harmonic transition-state theory on rev-vdW-DF2 run on reaction Ru(MeCp)* + O* → Ru* + cyclo[C(CH3)(O)CHCHCHCH]* on Ru(0001) (remark: this method missed its lab check on barriers; only an estimate, as no saddle converged) finished: log10 of the forward rate constant in s⁻¹ at 200 °C, per site at unit coverages = -5.7, log10 of the forward rate constant in s⁻¹ at 300 °C, per site at unit coverages = -2.8, log10 of the forward rate constant in s⁻¹ at 400 °C, per site at unit coverages = -0.7, log10 of the reverse rate constant in s⁻¹ at 300 °C, per site at unit coverages = 11.0